Ru(0001) (clean surface), reaction [C4H7O2]* + Ru(tmm)(CO)3 → [C4H7O2]Ru(tmm)(CO)2* + CO (Ru(tmm)(CO)3 = tricarbonyl(trimethylenemethane)ruthenium) at a full inhibitor layer of butanoic acid (bound by nPrCOOH → C4H7O2* + ½ H2; 6.3 per nm²), 1.57 nm² periodic slab model by optB88-vdW//r2SCAN+rVV10 (remark: not checked against measurements; from a constrained structure, not a true saddle) => transition-state energy (relative to the separated reactants) 5.18 eV, activation barrier (from the adsorbed state) 5.64 eV
W(110) + (2×1)-O(3-fold hollow) at θ = 1/2, reaction MoCl5 → MoCl4* + Cl* at a full inhibitor layer of butanethiol (bound by BuSH → C4H9S* + ½ H2; 5.3 per nm²), 1.70 nm² periodic slab model by optB88-vdW//r2SCAN+rVV10 (remark: not checked against measurements; a higher saddle may lie on the way; an inhibitor lifts off the surface, over an unknown barrier; an unconfirmed saddle; includes a rearrangement of the surface; the inhibitors move aside, over an unknown barrier) => transition-state energy (relative to the separated reactants) 0.90 eV
pristine TiN(100), reaction [C4H9S]* + LaCp3 → C5H5* + [C4H9S]La(C5H5)2 (LaCp3 = tris(cyclopentadienyl)lanthanum) at a full inhibitor layer of butanethiol (bound by BuSH → C4H9S* + ½ H2; 5.6 per nm²), less one molecule per cell,, 1.78 nm² periodic slab model by rev-vdW-DF2//r2SCAN+rVV10 (remark: not checked against measurements; from a constrained structure, not a true saddle; the reference layer relaxed to a lower form; the top may be a constrained point on the way into the layer) => transition-state energy (relative to the separated reactants) 1.35 eV
Cu(111) (clean surface), reaction [C6H6N]* + Ir(MeCp)(chd) → MeCp* + [C6H6N]Ir(chd) (Ir(MeCp)(chd) = (1,3-cyclohexadiene)(methylcyclopentadienyl)iridium) at a full inhibitor layer of aniline (bound by aniline → C6H6N* + ½ H2; 5.4 per nm²), less one molecule per cell,, 1.48 nm² periodic slab model by optB88-vdW//r2SCAN+rVV10 (remark: not checked against measurements; an inhibitor lifts off the surface, over an unknown barrier; from a constrained structure, not a true saddle; includes a rearrangement of the surface; the products lie above the transition state; the top may be a constrained point on the way into the layer) => transition-state energy (relative to the separated reactants) 1.35 eV
amorphous SiO<sub>2</sub> surface with an OH density of 4.1 nm⁻², reaction [C6H5O3P]H* + MoO2Cl2 → [C6H5O3P]MoO2Cl* + HCl at a full inhibitor layer of phenylphosphonic acid (bound by PhPO3H2 + OH* → PC6H6O3* + H2O; 3.4 per nm²), 1.45 nm² periodic slab model by r2SCAN+rVV10 (remark: not checked against measurements; one patch of a glass that a learned potential made; the slab has a lower form) => transition-state energy (relative to the separated reactants) 0.04 eV, activation barrier (from the adsorbed state) 1.16 eV, reaction energy (from the separated reactants to the separated products) -0.36 eV
amorphous HfO<sub>2</sub> surface with an OH density of 6.7 nm⁻², reaction O-H* + HfCl4 → O-HfCl3* + HCl at a full inhibitor layer of butyl(dimethylamino)dimethylsilane (bound by SiMe2(nBu)(NMe2) + H* → SiC6H15* + C2H7N; 2.5 per nm²), 1.19 nm² periodic slab model by ωB97M-V//r2SCAN+rVV10 (remark: not checked against measurements; one patch of a glass that a learned potential made; the top may be a constrained point on the way into the layer) => transition-state energy (relative to the separated reactants) 0.79 eV, shift of the transition-state energy by the inhibitor (inhibited less uninhibited surface, each at its best site) 2.39 eV
bare Mo(110), reaction Mo(CO)6 → Mo(CO)6* (between the inhibitors) at a full inhibitor layer of iodoethane (bound by EtI → C2H5* + I*; 2.6 per nm²), 1.54 nm² cell by rev-vdW-DF2//r2SCAN+rVV10 (remark: not checked against measurements; the inhibitors move aside, over an unknown barrier; the top is only an upper limit; the top may be a constrained point on the way into the layer) => transition-state energy (relative to the separated reactants) -0.06 eV, activation barrier (from the adsorbed state) 0.33 eV
bare TaN(100) (cubic, distorted), reaction HfCl4 → HfCl3* + Cl* at a full inhibitor layer of acetic acid (bound by AcOH → C2H3O2* + ½ H2; 5.2 per nm²), 1.54 nm² periodic slab model by r2SCAN+rVV10 (remark: not checked against measurements; the ideal slab's distortion is peculiar to this cell) => transition-state energy (relative to the separated reactants) 1.23 eV, reaction energy (from the separated reactants to the adsorbed products) 1.09 eV
amorphous Al<sub>2</sub>O<sub>3</sub> surface with an OH density of 7.2 nm⁻², reaction O-[C8H11O2Si]* + MoO2Cl2 → O-MoOCl2(O[C8H11O2Si])* at a full inhibitor layer of trimethoxy(phenyl)silane (bound by SiPh(OMe)3 + H* → SiC8H11O2* + CH4O; 1.8 per nm²), 1.11 nm² periodic slab model by HSE06-D3(BJ)//r2SCAN+rVV10 (remark: not checked against measurements; a higher saddle may lie on the way; an unconfirmed saddle; one patch of a glass that a learned potential made; the slab has a lower form) => transition-state energy (relative to the separated reactants) -0.58 eV, activation barrier (from the adsorbed state) 0.34 eV